First-principles data

Calculations on aluminum replacing silicon (AlSi) in 4H-SiC (4H polytype, charge 0, spin 1/2, on the hexagonal site of Si, about C1 symmetry, nucleus: C with 4 Si at 1.88 to 1.90 Å, 3.01 Å from the atom with the most spin) with r2SCAN on HSE06 geometries (remark: the cell is far too small for this state; sensitive to the k-mesh) yield a net spin on the atom (in its Voronoi cell) of 0.044 electrons.

With DD-PBE0 on HSE06 geometries, we obtain for an interstitial ruthenium atom (Ru$_{\mathrm{i}}$) in Si (charge +1, spin 1/2, about D2d symmetry, nucleus: Si with 4 Si at 2.33 to 2.36 Å, 4.8 Å from the atom with the most spin, mean of 4 alike) a net spin on the atom (in its Voronoi cell) of 0.002 electrons.

Calculations on interstitial phosphorus (P$_{\mathrm{i}}$) in GaP (charge 0, spin 1/2, about Cs symmetry, nucleus: P with 4 Ga at 2.36 to 2.39 Å, 3.12 Å from the atom with the most spin, mean of 2 alike) with PBEsol on HSE06 geometries yield a net spin on the atom (in its Voronoi cell) of 0.025 electrons.

With HSE, we obtain for titanium replacing silicon (TiSi) in sinoite (Si$_2$N$_2$O) (charge -1, spin 1/2, about C1 symmetry, nucleus: Si with 1 O at 1.63 Å and 3 N at 1.67 to 1.74 Å, 3.01 Å from the atom with the most spin) a net spin on the atom (in its Voronoi cell) of 0.009 electrons, a net s spin on the atom (in its PAW sphere) of 0.003 electrons, a net p spin on the atom (in its PAW sphere) of 0.003 electrons and a net d spin on the atom (in its PAW sphere) of 0.001 electrons.

Calculations on a carbon–oxygen defect pair (C$_{\mathrm{Si}}$–O$_{\mathrm{i}}$) in alpha-quartz SiO$_2$ (charge +1, spin 1/2, about C1 symmetry, nucleus: Si with 4 O at 1.59 to 1.71 Å, 2.44 Å from the atom with the most spin) with HSE yield a net spin on the atom (in its Voronoi cell) of 0.004 electrons, a net s spin on the atom (in its PAW sphere) of -0.001 electrons, a net p spin on the atom (in its PAW sphere) of -0.001 electrons and a net d spin on the atom (in its PAW sphere) of 0.002 electrons.

Calculations on phosphorus replacing oxygen (PO) in monoclinic HfO$_2$ (P2$_1$/c) (charge 0, spin 1/2, on the O site with 3 Hf at a mean 2.08 Å, about C1 symmetry, nucleus: Hf with 6 O at 2.06 to 2.28 Å and 1 P at 2.45 Å, 2.45 Å from the atom with the most spin) with DD-PBE0 on HSE06 geometries (remark: this charge is never the stable one) yield a net spin on the atom (in its Voronoi cell) of 0.054 electrons.

Calculations on zirconium replacing silicon (ZrSi) in beta-Si$_3$N$_4$ (charge -1, spin 1/2, about Cs symmetry, nucleus: Si with 4 N at 1.67 to 1.74 Å, 3.25 Å from the atom with the most spin) with r2SCAN on HSE06 geometries yield a net spin on the atom (in its Voronoi cell) of 0.004 electrons.

Calculations on fluorine replacing oxygen (FO) in hexagonal La$_2$O$_3$ (P$\bar{3}$m1) (charge 0, spin 1/2, on the O site with 6 La at a mean 2.73 Å, about C3v symmetry, nucleus: La with 7 O at 2.37 to 2.86 Å, with the most spin, mean of 3 alike) with DD-PBE0 on HSE06 geometries (remark: this charge is never the stable one; the defect's images may have set the spin's place) yield a net spin on the atom (in its Voronoi cell) of 0.092 electrons.

With r2SCAN on HSE06 geometries, we obtain for lanthanum replacing zirconium (LaZr) in monoclinic ZrO$_2$ (P2$_1$/c) (charge +1, spin 1, about C1 symmetry, nucleus: La with 7 O at 2.32 to 2.42 Å, part of the defect, 2.35 Å from the atom with the most spin) (remark: a lower, rearranged state exists) a net spin on the atom (in its Voronoi cell) of 0.039 electrons.

With HSE, we obtain for a vacancy–vacancy defect pair (VIn–VP) in InP (charge -1, spin 1/2, about C3v symmetry, nucleus: P with 4 In at 2.56 Å, 6.33 Å from the atom with the most spin, mean of 3 alike) (remark: this charge is never the stable one) a net spin on the atom (in its Voronoi cell) of 0.007 electrons, a net s spin on the atom (in its PAW sphere) of 0.001 electrons and a net p spin on the atom (in its PAW sphere) of 0.003 electrons.

With HSE, we obtain for an oxygen–vacancy defect pair (OAs–VGa) in GaAs (charge -1, spin 1/2, about Cs symmetry, nucleus: Ga with 4 As at 2.44 to 2.47 Å, 2.44 Å from the atom with the most spin, mean of 2 alike) a net spin on the atom (in its Voronoi cell) of 0.007 electrons, a net s spin on the atom (in its PAW sphere) of -0.002 electrons and a net d spin on the atom (in its PAW sphere) of 0.004 electrons.

Calculations on an interstitial fluorine atom (F$_{\mathrm{i}}$) in InGaZnO$_4$ (P2/m) (Ga and Zn ordered in rows, charge 0, spin 1/2, about Cs symmetry, nucleus: Zn with 4 O at 1.96 to 1.99 Å, 3.53 Å from the atom with the most spin, mean of 2 alike) with PBEsol on HSE06 geometries yield a net spin on the atom (in its Voronoi cell) of 0.011 electrons.

Calculations on nitrogen replacing oxygen (NO) in rutile SnO$_2$ (P4$_2$/mnm) (charge 0, spin 1/2, about C2v symmetry, nucleus: Sn with 5 O at 2.03 to 2.07 Å and 1 N at 2.10 Å, 2.1 Å from the atom with the most spin) with r2SCAN on HSE06 geometries yield a net spin on the atom (in its Voronoi cell) of -0.005 electrons.